RPBE ΔSCF on r2SCAN+rVV10 geometries run on bare NiSi (010) substrate (Pnma axes, b < a, c), B atom (in BF2; bonded to 2 F, and to Si of the surface) of reacted BF3 (split into BF2 (on Si) and F (on Si)), surface coverage 0.89 nm⁻² (remark: not checked against measurements; the thin slab distorts; the surface is metastable, as it has a lower form; other products may be lower) finished: XPS chemical shift of B 1s vs. B bonded to 3 F in BF3(g) (adsorbate-free surface work function added) = -6.41 eV